[r2SCAN] trigonal Hf-Rh-In compound Hf2Rh3In (P-3m1, trigonal): occupation n_5p per In atom = 2.3, centroid of the occupied In 5p PDOS (EF = 0) = -3.69 eV
[r2SCAN] tetragonal Sr-Rh-Pd-Sn compound Sr2RhPd3Sn4 (P-4m2, tetragonal): occupation n_4d per Rh atom = 8.5, centroid of the occupied Rh 4d PDOS (EF = 0) = -2.26 eV, occupation n_4d per Pd atom = 9.4, centroid of the occupied Pd 4d PDOS (EF = 0) = -3.33 eV, occupation n_5s per Sn atom = 1.5, centroid of the occupied Sn 5s PDOS (EF = 0) = -7.56 eV
[r2SCAN] tetragonal Ba-Zn-In-Sn compound BaZnIn2Sn (I4mm, tetragonal): occupation n_5p per Ba atom = 6.0, centroid of the occupied Ba 5p PDOS (EF = 0) = -14.21 eV, occupation n_3d per Zn atom = 10, centroid of the occupied Zn 3d PDOS (EF = 0) = -7.69 eV, occupation n_5s per In atom = 1.4, centroid of the occupied In 5s PDOS (EF = 0) = -5.32 eV
[r2SCAN] orthorhombic SmMnSi2 (samarium manganese silicide) (Cmcm, orthorhombic): occupation n_5d per Sm atom = 2.4, centroid of the occupied Sm 5d PDOS (EF = 0) = -2.74 eV, occupation n_3d per Mn atom = 5.8, centroid of the occupied Mn 3d PDOS (EF = 0) = -2.58 eV, occupation n_3p per Si atom = 3.0, centroid of the occupied Si 3p PDOS (EF = 0) = -3.69 eV
[r2SCAN+U] Na3CeY2O6 (C2/m): occupation n_2p per O atom = 5.0, normalized first moment of the occupied O 2p projected density of states about the VBM = -4.28 eV
[r2SCAN] ScNiRhPd (Pmmm): occupation n_4d per Pd atom = 9.3, centroid of the occupied Pd 4d PDOS (EF = 0) = -3.41 eV
[r2SCAN] rhombohedral Pt2In14Ga3O8F15 (R-3, rhombohedral): occupation n_4s per Ga atom = 0.5, normalized first moment of the occupied Ga 4s projected density of states about the VBM = -6.74 eV, occupation n_4p per Ga atom = 0.7, normalized first moment of the occupied Ga 4p projected density of states about the VBM = -4.65 eV, occupation n_2p per O atom = 4.9, normalized first moment of the occupied O 2p projected density of states about the VBM = -3.37 eV
[r2SCAN+rVV10] rhombohedral V2CS2 (R-3m, rhombohedral): occupation n_3d per V atom = 3.8, centroid of the occupied V 3d PDOS (EF = 0) = -3.38 eV, occupation n_2p per C atom = 3.3, centroid of the occupied C 2p PDOS (EF = 0) = -4.63 eV, occupation n_3p per S atom = 4.3, centroid of the occupied S 3p PDOS (EF = 0) = -3.62 eV
[r2SCAN] orthorhombic Ti-Co-Al compound Ti5Co6Al (Immm, orthorhombic): occupation n_3d per Ti atom = 2.9, centroid of the occupied Ti 3d PDOS (EF = 0) = -2.44 eV, occupation n_3d per Co atom = 7.8, centroid of the occupied Co 3d PDOS (EF = 0) = -2.53 eV, occupation n_3p per Al atom = 2.8, centroid of the occupied Al 3p PDOS (EF = 0) = -3.47 eV
[r2SCAN] orthorhombic Ba-Ag-Zn-Al compound BaAg2ZnAl (Imm2, orthorhombic): occupation n_5p per Ba atom = 6.0, centroid of the occupied Ba 5p PDOS (EF = 0) = -13.65 eV, occupation n_4d per Ag atom = 9.8, centroid of the occupied Ag 4d PDOS (EF = 0) = -5.00 eV, occupation n_3d per Zn atom = 10, centroid of the occupied Zn 3d PDOS (EF = 0) = -7.35 eV
[r2SCAN] monoclinic La-Co-Au compound La8Co4Au (C2/m, monoclinic): occupation n_5d per Au atom = 9.5, centroid of the occupied Au 5d PDOS (EF = 0) = -5.24 eV
[r2SCAN] cubic Sc-Ni-Pt-Sn compound ScNiPtSn (F-43m, cubic): occupation n_3d per Sc atom = 1.9, centroid of the occupied Sc 3d PDOS (EF = 0) = -2.88 eV, occupation n_3d per Ni atom = 9.0, centroid of the occupied Ni 3d PDOS (EF = 0) = -1.64 eV, occupation n_5d per Pt atom = 9.0, centroid of the occupied Pt 5d PDOS (EF = 0) = -4.05 eV
[r2SCAN+rVV10] Y6RuBr10 (P-1): occupation n_4d per Y atom = 1.8, normalized first moment of the occupied Y 4d projected density of states about the VBM = -3.21 eV, occupation n_4d per Ru atom = 7.4, normalized first moment of the occupied Ru 4d projected density of states about the VBM = -2.33 eV, occupation n_4p per Br atom = 5.4, normalized first moment of the occupied Br 4p projected density of states about the VBM = -5.12 eV
[r2SCAN] monoclinic NaCrVSe4 (sodium chromium vanadium selenide) (Pm, monoclinic): occupation n_3d per Cr atom = 4.8, normalized first moment of the occupied Cr 3d projected density of states about the VBM = -2.41 eV, occupation n_3d per V atom = 3.7, normalized first moment of the occupied V 3d projected density of states about the VBM = -2.11 eV, occupation n_4p per Se atom = 4.6, normalized first moment of the occupied Se 4p projected density of states about the VBM = -2.90 eV
[r2SCAN] tetragonal LaRh2SnSb (lanthanum rhodium tin antimonide) (P4/nmm, tetragonal): occupation n_5s per Sn atom = 1.3, centroid of the occupied Sn 5s PDOS (EF = 0) = -7.88 eV, occupation n_5p per Sn atom = 2.6, centroid of the occupied Sn 5p PDOS (EF = 0) = -3.13 eV, occupation n_5s per Sb atom = 1.5, centroid of the occupied Sb 5s PDOS (EF = 0) = -10.22 eV
[r2SCAN] tetragonal Ti-Rh-Al compound TiRh3Al2 (P4/mmm, tetragonal): occupation n_3d per Ti atom = 2.7, centroid of the occupied Ti 3d PDOS (EF = 0) = -3.37 eV, occupation n_4d per Rh atom = 8.4, centroid of the occupied Rh 4d PDOS (EF = 0) = -3.63 eV, occupation n_3p per Al atom = 2.1, centroid of the occupied Al 3p PDOS (EF = 0) = -4.63 eV